HSE06@PBE gives an ultrathin sheet of tetragonal ordered Sn<sub>0.75</sub>Ge<sub>0.25</sub>O (I4mm, no. 107) (2 layers) an electron affinity χ of 3.14 eV. DFT (PBEsol) predicts that spinel-type AlFe<sub>2</sub>O<sub>4</sub> (remark: doubtful) has a DOS within ~0.4 eV of E<sub>F</sub> of 0.391 states/eV per atom and a spin polarisation in the vicinity of the Fermi level of -83.54 %. DFT (PBE) predicts that monoclinic ordered Sn<sub>0.2</sub>Ge<sub>0.8</sub>Te (Cm, no. 8) (remark: doubtful: it includes the strain energy of another functional's geometry) has an E<sub>f</sub> of -0.11 eV per atom. DFT (r2SCAN) gives the (11-20) face of hexagonal CuNi (P-6m2, no. 187) (8.6 Å film) a magnetic moment of 0.26 μ_B/atom. DFT (PBEsol) predicts that P at the S position in cubic cobalt sulfoantimonide (P2<sub>1</sub>3, no. 198) (1 in 8) has a calculated widest band gap in the vicinity of the Fermi level of 0.286 eV and a calculated occupied-unoccupied gap of 0.000 eV. Measurements on undoped CoSbS (Pbca) find a band gap of 0.69 eV (thermal gap from high-temperature resistivity, Arrhenius fit of resistivity). LAK predicts that Ag at the Sr position in orthorhombic Cu<sub>2</sub>SrO<sub>2</sub> (Fddd, no. 70) (1 in 6) has a largest local spin magnetic moment μ<sub>spin</sub> of 0.126 Bohr magnetons. hybrid DFT (HSE06) predicts that tetragonal ordered Ga<sub>0.2</sub>Al<sub>0.8</sub>As (I-4, no. 82) has a calculated bandgap of 2.13 eV. MS2 predicts that the (010) face of monoclinic InCu<sub>2</sub>ScO<sub>4</sub> (C2/m, no. 12) (8.1 Å film) (remark: doubtful: it includes the strain energy of another functional's geometry) has a surface energy σ of 1.13 J/m2.